MS-B86bl gives AlIn3N3Sb in Cm an E_form of 0.13 eV atom⁻¹.

LDA predicts that Sn2Cd2AsSb3 in C2 has an E_form of -0.01 eV atom⁻¹.